Calculated properties

When the gas-phase dissociative electron attachment e⁻ + Ni(CO)3(NMe3) → Ni(CO)3⁻ + NMe3 is calculated with B2GP-PLYP-D3(BJ)//ωB97X-D3(BJ) (remark: not checked against measurements; spin-contaminated), the thermochemical threshold energy at 0 K is 0.38 eV.
We ran CCSD(T)//ωB97X-D3(BJ) on the gas-phase dissociative ionization e⁻ + BMe2(OiPr) → BMe2⁺ + OiPr + 2 e⁻ (remark: not checked against measurements) and found that its thermochemical threshold energy at 0 K is 12.05 eV.